K5PS (#123); DFT-r2SCAN; theoretical minimum direct energy gap 1.038 eV
Ag2ZnPbS4 (#82), (001)-plane biaxial strain: -1%; DFT-r2SCAN (remark: doubtful: the gap is so narrow that the bands may be crossed or inverted); theoretical minimum direct energy gap 0.034 eV
InAl3P3Sb (Pmm2), -1.5% biaxial strain in the (001) plane; BLYP; theoretical minimum direct energy gap 1.144 eV
Cs3TeO4Cl (#215); DD-r2SCANH; theoretical minimum direct energy gap 7.229 eV
Zn2Ge2P3Sb (C2), -3.6% uniaxial strain along [010]; DFT-HSE06; theoretical minimum direct energy gap 1.351 eV; energy difference ΔE with respect to the unstrained lattice 7.427 meV/atom; σ_uniaxial (tensile > 0) -2.904 GPa
CoSbS4 (C2/m), on the lattice of CoAsS4; r2SCAN+rVV10; theoretical minimum direct energy gap 1.293 eV
HfTi2S6 (#162); DFT (LDA); theoretical minimum direct energy gap 0.650 eV
ZnSn3O4 (#25); LDA (VWN); theoretical minimum direct energy gap 1.672 eV